DFT results

Within DFT (PBEsol), RuO3 [P6322] is found to have a density of states within about 0.4 eV of the Fermi level of 0.441 states/eV per atom.